KNa3Te2 (P-4m2)
functional: LDA
mean electron effective mass: 0.22 m_e

rock salt scandium mononitride (Fm-3m), (001) slab, 13.5 Å thick
functional: HSE06
remark: doubtful: differences from other cells or methods may come from unequal k-meshes, smearings or other settings
computed band gap: 0.9 eV
experimental value: bulk ScN (Fm-3m): band gap 0.9 eV

CdZnSSe (Pmm2), neutral zinc monovacancy (VZn), 32-atom simulation cell, with respect to the elemental phases
functional: r²SCAN
remark: doubtful: it includes the strain energy of another functional's geometry
formation energy: 4.2 eV

Al2ScGaN4 (Cm)
functional: LDA
hole mass (harmonic mean over directions): 0.706 m_e

HfZrN2 (C2/m), (010) slab, 4.8 Å thick
functional: PBE
surface energy: 2.4 J/m2

molybdenum(IV) sulfide, neutral molybdenum monovacancy (VMo) in a sheet, biaxially strained in plane by +1.2%, supercell of 36 atoms, sulfur-rich
functional: LDA
remark: doubtful: it includes the strain energy of another functional's geometry
formation energy: 4.6 eV

SnPtS4 (Imma), (110) slab, 10.2 Å thick
functional: PBE
remark: doubtful: it includes the strain energy of another functional's geometry
surface energy: 0.6 J/m2

D023 zirconium trialuminide, neutral zirconium-on-aluminum antisite defect (ZrAl) (site 2 of 3), Zr-rich case, periodic cell with 32 atoms
functional: r²SCAN
remark: doubtful: it includes the strain energy of another functional's geometry
formation energy: 0.3 eV